Computed values

[r2SCAN+D3(BJ)] monoclinic Bi₂SeS₃ (Cm): volume per atom = 24.9 Å³ per atom
[HSE] orthorhombic TiGeO₄ (Pmmm): calculated width of the largest electronic gap close to EF = 3.190 eV, calculated gap between the highest occupied and lowest unoccupied levels = 3.190 eV